Calculated properties

formula & space group & system & theory & remark & result \\
\hline
C2N2S3 & Pnma & lattice parameters set to C2N2Se3 values & HSE06+D3(BJ) & without LO-TO splitting & top zone-centre optical mode 2266 cm-1 \\
Li2HgSnS2Te2 & C2 & - & LC-ωPBE & - & calculated smallest direct gap 6.369 eV \\
Ti3MoCo2Si3 & Amm2 & ε_biax = +1% in the (001) plane & PBEsol & - & electronic DOS in a window of about ±0.2 eV centered on the Fermi energy 0.584 states/eV per atom; E_strained − E_unstrained 2.949 meV per atom; average in-plane stress (tensile positive) 3.439 GPa \\
Ba6Bi3N2 & I4/mmm & ε = +2% along [110], all other strain components zero & HSE06 & doubtful: it relaxed to a cell whose proportions differ from the given one's by over 8% & calculated energy band gap 0.00 eV \\
Sr3V2O8 & R-3m & ε_biax = -1.5% in the (0001) plane & LDA & - & conduction-band effective mass 1.83 mₑ \\
ordered W0.5Mo0.5AsBr & P3m1 & - & PET-MAD-S 1.6+D3(BJ) (machine-learned potential) & without LO-TO splitting & top zone-centre optical mode 320 cm-1 \\
Rb2NaBi & P6_3/mmc & lattice parameters set to K2NaBi values & r²SCAN & - & elastic stiffness coefficient c33 37.55 GPa; elastic stiffness coefficient c44 7.10 GPa; Poisson's ratio (Voigt–Reuss–Hill average) 0.284; longitudinal wave velocity of the polycrystalline aggregate 2.727 km/s; shear sound speed (polycrystalline) 1.498 km/s; Debye temperature from elastic wave velocities 145.9 K \\
SeO2 & Pmc2_1 & at 2 gigapascals & HSE06+D3 & - & calculated energy band gap 5.30 eV \\
La2Co2NiPt & Imm2 & - & r²SCAN & - & net spin moment 0.50 μB/atom \\
C19H14F6N2 & P-1 & at 1.5 gigapascals & HSE06+D3 & - & calculated smallest direct gap 2.595 eV \\
AlIrLi2 & I4/mmm & - & LDA & - & cell volume per atom 13.2 Å³/atom \\
CdMg5S5Se & P3m1 & - & PET-OMAD-S (machine-learned potential) & - & E_f -1.25 eV atom⁻¹ \\
ordered Ta0.5Nb0.5C & P-3m1 & - & PBEsol & - & cell volume per atom 12.9 Å³/atom \\
InCdBi & Pnma & - & r²SCAN & - & E_f 0.08 eV atom⁻¹ \\
ZrPt6Ag & Cmmm & ordered variant in Cmmm & r²SCAN & - & electronic DOS in a window of about ±0.4 eV centered on the Fermi energy 0.779 states/eV per atom; energy relative to the ordered P4/mmm structure 34.87 meV per atom \\
SrTa4O11 & P6_322 & - & HSE06 & - & calculated smallest direct gap 5.189 eV \\